First-principles data

## WTa7 in P-4m2, no. 115
WC results
remark: doubtful: it includes the strain energy of another functional's geometry
ΔH_mix from the Pm-3n end members W and Ta: 6.577 meV per atom